Simulation summary

At the DFT (r2SCAN) level, Hg4Sr3ZnO8 (R-3m) shows a mixing energy relative to HgZnO2 and HgSrO2 in the R-3m structure of 61.06 meV/atom.
At the hybrid DFT (HSE06) level, trigonal bismuth(III) fluoride(0001) (7.2 Å thick film) shows a surface energy of 0.29 J/m^2.
According to r²SCAN+SOC, the neutral Ga self-interstitial (Ga(i)) in In3GaPSb3 (R3m) (32-atom supercell) has a mean density of states in a window of roughly ±0.4 eV centred on E_F of 0.147 states/eV per atom.
According to r²SCAN+rVV10, Mn2ZrWO8 (Cmmm) (remark: not the ground state) has a formation energy per atom of -2.57 eV/atom.
At the r²SCAN+SOC level, Ba4Mg5La(110) (P4/mmm) (5.9 Å thick film) shows an E_vac − E_F of 2.61 eV.
According to BEEF-vdW, Zn substituting for Ag (site 3 of 3) in Ba6Ag5Ga (C2/m) (1 in 10) has a mean density of states in a window of roughly ±0.4 eV centred on E_F of 0.810 states/eV per atom.
When bulk Sr2Ta2O7 (Cmcm) is measured, the band gap is 4.6 eV (powder). At the DFT-PBEsol level, the (110) surface of Sr2Ta2O7 (C2/m) (16.7 Å film) shows a calculated lowest direct band-gap energy E_dir of 4.039 eV.
According to r²SCAN+rVV10, Ni7In3(100) (C2/m) (13.0 Å thick film) has a surface energy of 1.77 J/m^2.
At the hybrid DFT (HSE06) level, In4Ga4P3As5 (Pm) shows a calculated largest spacing between adjacent energy levels near the Fermi level of 1.041 eV and a calculated energy gap between occupied and unoccupied states of 1.041 eV.
According to DFT (r2SCAN), a neutral vacant Te site (VTe) (site 2 of 4) in MgZn3S2Te2 (P3m1) (48-atom supercell) has an average displacement of first-nearest-neighbor atoms away from the defect site of -0.314 Å and a displacement d_max of the most displaced host atom of 0.526 Å.
According to DFT-PBEsol, MgSc5Ni4(110) (P4/mmm) (4.5 Å thick film) has an E_vac − E_F of 3.30 eV.
At the mBEEF level, a neutral vacant Zr site (VZr) in a sheet of Zr2TaS6 (27-atom supercell) (remark: doubtful) shows a mean density of states in a window of roughly ±0.4 eV centred on E_F of 0.377 states/eV per atom.